r2SCAN meta-GGA gives the gallium(III) arsenide(311) surface a surface formation energy of 0.90 J m-2. Experiment gives GaAs (zinc-blende, F-43m) a surface energy of 0.86 J/m² ((110) face).
r2SCAN meta-GGA gives Nb28V2Si5 [C2/m] (nonmagnetic calculation) a formation energy from the elements of -0.20 eV per atom.
r2SCAN meta-GGA predicts that Ti2GeO2 [P1] has a formation energy from the elements of -2.20 eV per atom.
HSE06 hybrid DFT predicts that CuAsTe [Pnma] has a net spin moment of 0.00 Bohr magnetons per atom.
HSE06 hybrid DFT predicts that Ba5TeS4 [R-3m] has a calculated lowest direct bandgap of 2.56 eV.
r2SCAN meta-GGA predicts that ZnWN2 [P63/mmc] has a calculated band gap E_g of 0.50 eV.
r²SCAN+rVV10 predicts that CoPd4Sb2 [P63cm] (remark: the magnetic order is undecided) has a net spin moment of 0.00 Bohr magnetons per atom.
r2SCAN meta-GGA gives TiV2O4 [Fd-3m] a bulk modulus B of 188 GPa.